First-principles data

Formula & Space group & Functional & Result \\
\hline
La$_{3}$Tl & #221 & r2SCAN & density 7.88 g/cm³; energy above competing phases 3 meV/atom; cohesive energy 3.79 eV/atom; states at Fermi level 1.13 per eV per atom \\
Pt19Ag6Au5B4 & Pm & r2SCAN & density 17.45 g/cm³; cohesive energy 5.04 eV/atom; states at Fermi level 0.349 per eV per atom \\
CsSc$_{9}$Se$_{12}$ & #157 & PBEsol & density 4.34 g/cm³; energy above competing phases 44 meV/atom; states at Fermi level 0.30 per eV per atom \\
AgCd$_{2}$AlO$_{4}$ & #82 & r2SCAN & density 6.12 g/cm³; energy above competing phases 119 meV/atom; cohesive energy 4.10 eV/atom \\